Calculated properties

a-InGaZnO₄ (cooling rate 3 K/ps), In atom (neighbours O at 2.10, 2.15, 2.23, 2.32 and 2.50 Å; H at 1.77 Å; nearest metal Zn at 2.78 Å; 1.77 Å from the defect) at an O vacancy holding one H (charge -1; as H on metal; the missing O was bonded to 2 In and 1 Ga; nearest metals Ga at 1.7 Å, In at 1.8 Å, In at 2.2 Å, Ga at 3.3 Å and Zn at 3.5 Å); r2SCAN (remark: such values missed their lab check, which had only other elements; a learned potential made the glass; it may ionize in a larger cell; metals trap two of the electrons, and in HSE06 such forms are almost never as stable as charge +1); ¹¹⁵In NMR quadrupolar coupling parameter C_Q 285 MHz; quadrupolar asymmetry 0.59
amorphous In₂O₃ (a-In₂O₃), In atom (bonded to 4 O; 2.77 Å from the defect) at an O vacancy (charge +2; the missing O was bonded to 3 In; nearest metals In at 2.4 Å, In at 2.6 Å, In at 2.8 Å, In at 3.8 Å and In at 3.9 Å); LAK on r²SCAN geometries (remark: such values missed their lab check, which had only other elements; a learned potential made the glass); ¹¹⁵In NMR quadrupolar coupling parameter C_Q 401 MHz